Calculated properties

Crystal & System & Method & Remark & Result \\
\hline
gas-phase addition pathway from WOCl$_4$ + HBr to W(OH)BrCl$_4$ & - & PW6B95-D3(BJ)//ωB97X-D3(BJ) & not checked against measurements & 298 K reaction enthalpy 24.3 kJ/mol \\
the gas-phase silylation VCl4 + SiHCl3 → V(SiCl3)Cl3 + HCl & - & r²SCAN-D4//ωB97X-D3(BJ) & not checked against measurements & 298 K reaction enthalpy 121.0 kJ/mol \\
gas-phase abstraction SiH(N(CH3)2)3 + O → SiH(N(CH2)(CH3))(N(CH3)2)2 + OH & - & r²SCAN-D4//ωB97X-D3(BJ) & - & 298 K reaction enthalpy -72.9 kJ/mol \\
vapor-phase ligand-exchange reaction of Ti(CH$_3$CH(CH$_3$)O)4 with SiH$_2$Cl$_2$ to Ti(CH$_3$CH(CH$_3$)O)3Cl + SiH$_2$ClOCH(CH$_3$)$_2$ & - & PW6B95-D3(BJ)//ωB97X-D3(BJ) & not checked against measurements & 298 K reaction enthalpy -42.5 kJ/mol \\
gas-phase ligand-exchange reaction TaF$_5$ + In(CH$_3$)$_3$ → Ta(CH$_3$)F$_4$ + In(CH$_3$)$_2$F & - & CCSD(T)//ωB97X-D3(BJ) & not checked against measurements & 298 K reaction enthalpy 49.1 kJ/mol \\
gas-phase reaction MoCp2 + Si(OOH)(OSiH3)3 → MoH(OOSi(OSiH3)3)Cp2 & second reactant: a molecular model of a hydroperoxide; surface modeled: silica & ωB97M-V//ωB97X-D3(BJ) & not checked against measurements & 298 K reaction enthalpy -148.3 kJ/mol; reaction Gibbs energy Δ$_r$G at 100 °C and 1 bar -59.7 kJ/mol; reaction Gibbs energy Δ$_r$G at 200 °C and 1 bar -36.0 kJ/mol; reaction Gibbs energy Δ$_r$G at 300 °C and 1 bar -12.4 kJ/mol; reaction Gibbs energy Δ$_r$G at 400 °C and 1 bar 11.0 kJ/mol \\
the gas-phase ligand exchange TaCl5 + In(CH3)3 → Ta(CH3)Cl4 + In(CH3)2Cl & - & ωB97M-V//ωB97X-D3(BJ) & not checked against measurements & 298 K reaction enthalpy -36.1 kJ/mol; reaction Gibbs energy Δ$_r$G at 100 °C and 1 bar -38.0 kJ/mol; reaction Gibbs energy Δ$_r$G at 200 °C and 1 bar -38.7 kJ/mol; reaction Gibbs energy Δ$_r$G at 300 °C and 1 bar -39.4 kJ/mol; reaction Gibbs energy Δ$_r$G at 400 °C and 1 bar -40.0 kJ/mol \\
the gas-phase protolysis MoHCp(CO)3 + HCl → MoHCl(CO)3 + CpH & - & PBE0-D3(BJ)//ωB97X-D3(BJ) & the same calculation in ωB97M-V missed its lab check on transition metals' reaction enthalpies & 298 K reaction enthalpy 129.8 kJ/mol \\
the gas-phase protolysis GeCl4 + CH3C(O)OH → GeCl3OC(CH3)(O) + HCl & - & ωB97M-V//ωB97X-D3(BJ) & - & 298 K reaction enthalpy 27.0 kJ/mol; reaction Gibbs energy Δ$_r$G at 100 °C and 1 bar 31.9 kJ/mol; reaction Gibbs energy Δ$_r$G at 200 °C and 1 bar 33.5 kJ/mol; reaction Gibbs energy Δ$_r$G at 300 °C and 1 bar 35.1 kJ/mol; reaction Gibbs energy Δ$_r$G at 400 °C and 1 bar 36.6 kJ/mol \\
gas-phase reaction between InCl$_3$ and GeH$_3$ yielding InCl$_2$ and GeH$_3$Cl by abstraction & - & PW6B95-D3(BJ)//ωB97X-D3(BJ) & - & 298 K reaction enthalpy -58.7 kJ/mol \\
gas-phase ligand-exchange reaction PtF$_6$ + SiH$_2$Cl$_2$ → PtClF$_5$ + SiH$_2$ClF & - & PBE0-D3(BJ)//ωB97X-D3(BJ) & not checked against measurements; strong spin-orbit coupling is left out & 298 K reaction enthalpy -119.5 kJ/mol \\
the gas-phase ligand exchange SiBr2(CH3)2 + Al(CH3)3 → SiBr(CH3)3 + Al(CH3)2Br & - & r²SCAN-D4//ωB97X-D3(BJ) & not checked against measurements & 298 K reaction enthalpy -80.9 kJ/mol \\